GaAl5As4Sb2 (P1) by DFT-PBEsol => cell parameter a 4.130 angstrom, b 7.156 angstrom, cell parameter along the c axis 10.91 angstrom
ordered AlAs0.5P0.5 (#8) by B3LYP => calculated bandgap energy 2.7 eV
rhodochrosite (manganese(II) carbonate), neutral vacancy on the carbon sublattice, 40-atom cell by DFT-PBE => calculated occupied-unoccupied gap 0.000 eV
monoclinic GaAlO3 (C2/m), neutral Al-on-Ga antisite, 30-atom cell, from the pure elements by optB88-vdW (remark: doubtful: it includes the strain energy of another functional's geometry) => ΔE_f -3.5 eV